Computed values

| Formula | Symmetry | Case | Method | Remark | Formation energy per atom [eV per atom] |
|---|---|---|---|---|---|
| AlLiSe2 | Aem2 | - | DFT-PBEsol | - | -1.01 |
| Mo2TiSe6 | P-31m | - | PET-OMat-S (machine-learned potential) | doubtful: it includes the strain energy of another functional's geometry | -0.65 |
| Cr2TaNbC4 | R-3m | R-3m order with 20% unlike pairs | DFT-r2SCAN | - | -0.31 |
| PbPdTi | F-43m | - | MACE-MPA-0 (machine-learned potential) | - | -0.26 |
| ReVS2Se2 | P-6m2 | - | r2SCAN+rVV10 | doubtful: it includes the strain energy of another functional's geometry | -0.63 |
| LaAg2AlPb | I41/amd | - | PET-MAD-S 1.6 (machine-learned potential) | - | -0.37 |
| AlGa2In2Sb5 | C222 | - | DFT (LDA) | doubtful: it includes the strain energy of another functional's geometry | -0.11 |
| HgBe4S2Te3 | R3m | - | DFT-PBEsol | - | -0.39 |